r2SCAN run on Co₈Mn₅Ge₃ [Cmmm, no. 65] finished: density = 8.71 g/cm^3, cohesive energy of the solid = 4.34 eV per atom, D(E_F) = 0.36 per eV per atom